Simulation summary

With DFT (PBEsol), we obtain for Sr3SnTi2O9 (Cmmm) (+0.8% biaxial strain in the (001) plane) a volume of 13 Å³ per atom.